Simulation summary

Formula & Symmetry & Case & Functional & Remark & Result \\
\hline
Ti₂AlSb₃ (titanium aluminum antimonide) & P4̄m2, no. 115 & - & r2SCAN & - & mass density 6.62 g/cc; decomposition energy ΔEd (compound minus competing phases) 57 meV per atom; cohesion energy 3.83 eV atom⁻¹; total density of states (TDOS) at EF 0.43 per eV per atom \\
Zr₄ZnGa₁₀Al intermetallic & P4mm, no. 99 & - & r2SCAN+rVV10 & - & K0 111 GPa \\
gold diantimonide & C2/c, no. 15 & (100)-oriented surface, slab: large & RPBE & relaxed again to an a axis 6% longer than its try's & RPBE Ead(OH) 0.21 eV; RPBE Ead(CH₃) 0.61 eV; RPBE adsorption energy difference (OH minus CH₃) -0.40 eV \\
La₃Bi₅O₁₂ (lanthanum bismuth oxide) & I4̄3m, no. 217 & (110)-oriented surface & r2SCAN & - & surface energy 0.7 J/m² \\
HoZn16Hf7O32 & C2/m & - & r2SCANh & - & atomic volume 13 Å³/atom \\
Cu2HgSnTe2S2 & P1 & - & HSE06 & - & theoretical min. direct gap 0.56 eV; theoretical band gap with SOC 0.45 eV \\
Nb₃Ge₂ (niobium germanide) & P4/mbm, no. 127 & (221)-oriented surface & r2SCAN & - & surface energy 1.8 J/m² \\
ordered Ba₀.₈₇₅Sr₀.₁₂₅Bi₂O₆ & P3̄1m, no. 162 & - & HSE06 & - & theoretical band gap with SOC 2.83 eV \\